Computed values

rearranged NbCl5(C2H4)⁺ → NbCl4(C2H4)⁺ + Cl (gas phase) by ωB97M-V//ωB97X-D3(BJ) (remark: not checked against measurements) -> reaction energy for dissociation at 0 K 1.23 eV
the gas-phase dissociation HfH(NMe2)⁺ → HfH + NMe2⁺ (rearranged) by ωB97M-V//ωB97X-D3(BJ) (remark: not checked against measurements) -> reaction energy for dissociation at 0 K 3.43 eV
gas-phase dissociation NbF5(py)⁻ → NbF4(py) + F⁻, py: pyridine by ωB97M-V//ωB97X-D3(BJ) (remark: not checked against measurements) -> reaction energy for dissociation at 0 K 3.38 eV
the gas-phase dissociation As(NH2)(OtBu)2⁻ → As(OtBu)2⁻ + NH2 by ωB97M-V//ωB97X-D3(BJ) (remark: not checked against measurements; the ion is at best metastable) -> reaction energy for dissociation at 0 K 1.90 eV
the gas-phase dissociation YCp2Br⁺ → YCp2 + Br⁺ by ωB97M-V//ωB97X-D3(BJ) (remark: not checked against measurements) -> reaction energy for dissociation at 0 K 8.45 eV
gas-phase dissociation Y(NH2)(OEt)2⁺ → Y(NH2)(OEt) + OEt⁺ (rearranged) by ωB97M-V//ωB97X-D3(BJ) (remark: not checked against measurements) -> reaction energy for dissociation at 0 K 3.12 eV
gas-phase dissociation BMe3(SMe2)⁻ (in loosely held pieces) → BMe2(SMe2) + CH3⁻ by ωB97M-V//ωB97X-D3(BJ) (remark: not checked against measurements; the ion is at best metastable; a dipole-bound anion wouldn't show in this basis) -> reaction energy for dissociation at 0 K 3.66 eV
the gas-phase dissociation SiCl2(NMe2)2⁺ → SiCl2(NMe2) + NMe2⁺ (rearranged) by ωB97M-V//ωB97X-D3(BJ) (remark: not checked against measurements) -> reaction energy for dissociation at 0 K 1.91 eV
gas-phase dissociation TeH(hmds)⁻ → TeH⁻ + hmds, hmds: bis(trimethylsilyl)amido by ωB97M-V//ωB97X-D3(BJ) (remark: not checked against measurements) -> reaction energy for dissociation at 0 K 1.29 eV
gas-phase dissociation BMe3(NHMe2)⁺ → BMe2(NHMe2) + CH3⁺ by ωB97M-V//ωB97X-D3(BJ) (remark: not checked against measurements) -> reaction energy for dissociation at 0 K 5.72 eV
gas-phase dissociation MoO2H(iPr-amd)⁺ (rearranged) → Mo(O)H(iPr-amd)⁺ + O, iPr-amd: N,N'-diisopropylacetamidinato by ωB97M-V//ωB97X-D3(BJ) (remark: not checked against measurements) -> reaction energy for dissociation at 0 K 6.50 eV
the gas-phase dissociation LaCp2(SiH3)⁻ → LaCp(SiH3)⁻ + Cp by ωB97M-V//ωB97X-D3(BJ) (remark: not checked against measurements; a ground state's spin is unsure; spin-contaminated) -> reaction energy for dissociation at 0 K 4.43 eV
gas-phase dissociation Co(SiH3)(CO)4⁺ → Co(SiH3)(CO)3⁺ (rearranged) + CO by ωB97M-V//ωB97X-D3(BJ) (remark: not checked against measurements; far from the other functionals; the double hybrid and the other functionals disagree) -> reaction energy for dissociation at 0 K 0.89 eV
the gas-phase dissociation ScCl2(OtBu)⁻ → ScCl(OtBu)⁻ + Cl by ωB97M-V//ωB97X-D3(BJ) (remark: not checked against measurements) -> reaction energy for dissociation at 0 K 5.47 eV
gas-phase dissociation Ga(NH2)(NHtBu)2⁺ → Ga(NH2)(NHtBu)⁺ + NHtBu by ωB97M-V//ωB97X-D3(BJ) (remark: not checked against measurements) -> reaction energy for dissociation at 0 K 2.09 eV
gas-phase dissociation Cu(nacnac)(PF3)⁺ → Cu(nacnac)⁺ + PF3, nacnac: N,N'-dimethyl-2,4-pentanediiminato by ωB97M-V//ωB97X-D3(BJ) (remark: not checked against measurements) -> reaction energy for dissociation at 0 K 1.18 eV
the gas-phase dissociation Mg(NHMe)(NEtMe)⁻ → Mg(NEtMe)⁻ + NHMe by ωB97M-V//ωB97X-D3(BJ) (remark: not checked against measurements) -> reaction energy for dissociation at 0 K 2.25 eV
gas-phase dissociation P(NEt2)2(OH)⁺ → P(NEt2)2⁺ + OH by ωB97M-V//ωB97X-D3(BJ) (remark: not checked against measurements) -> reaction energy for dissociation at 0 K 2.33 eV
gas-phase dissociation YEt2(OH)⁺ (rearranged) → YEt2⁺ + OH by ωB97M-V//ωB97X-D3(BJ) (remark: not checked against measurements) -> reaction energy for dissociation at 0 K 3.63 eV
gas-phase dissociation Sb(NEtMe)2(OH)⁺ → Sb(NEtMe)(OH)⁺ + NEtMe by ωB97M-V//ωB97X-D3(BJ) (remark: not checked against measurements) -> reaction energy for dissociation at 0 K 1.55 eV
the gas-phase dissociation BCl2(hfac)⁺ → BCl(hfac)⁺ + Cl, hfac: hexafluoroacetylacetonato by ωB97M-V//ωB97X-D3(BJ) (remark: not checked against measurements) -> reaction energy for dissociation at 0 K 0.42 eV
the gas-phase dissociation CoCp(vtms)⁺ → CoCp + SiMe3(vinyl)⁺, vtms: vinyltrimethylsilane by ωB97M-V//ωB97X-D3(BJ) (remark: not checked against measurements; a ground state's spin is unsure) -> reaction energy for dissociation at 0 K 4.50 eV
the gas-phase dissociation BBr3(NHMe2)⁺ → BBr2(NHMe2) + Br⁺ by ωB97M-V//ωB97X-D3(BJ) (remark: not checked against measurements) -> reaction energy for dissociation at 0 K 6.94 eV
the gas-phase dissociation W(CO)4(NMe3)⁺ (rearranged) → W(CO)4 + NMe3⁺ by ωB97M-V//ωB97X-D3(BJ) (remark: not checked against measurements; far from the other functionals) -> reaction energy for dissociation at 0 K 2.66 eV
gas-phase dissociation LaH(tBu)2⁺ → La(tBu)2 + H⁺ by ωB97M-V//ωB97X-D3(BJ) (remark: not checked against measurements) -> reaction energy for dissociation at 0 K 10.35 eV
gas-phase dissociation IrCp(CO)(NCMe)⁺ (rearranged) → IrCp(CO) + MeCN⁺, NCMe: acetonitrile by ωB97M-V//ωB97X-D3(BJ) (remark: not checked against measurements; a ground state's spin is unsure) -> reaction energy for dissociation at 0 K 7.49 eV
gas-phase dissociation Cu(nacnac)(SMe2)⁺ → Cu(nacnac) + Me2S⁺, nacnac: N,N'-dimethyl-2,4-pentanediiminato by ωB97M-V//ωB97X-D3(BJ) (remark: not checked against measurements) -> reaction energy for dissociation at 0 K 3.44 eV
gas-phase dissociation Ti(C5Me5)H3⁺ (rearranged) → TiH3⁺ (rearranged) + C5Me5 by ωB97M-V//ωB97X-D3(BJ) (remark: not checked against measurements) -> reaction energy for dissociation at 0 K 3.79 eV
gas-phase dissociation Hf(NMe2)2(NEtMe)⁺ → Hf(NMe2)(NEtMe) + NMe2⁺ (rearranged) by ωB97M-V//ωB97X-D3(BJ) (remark: not checked against measurements) -> reaction energy for dissociation at 0 K 4.31 eV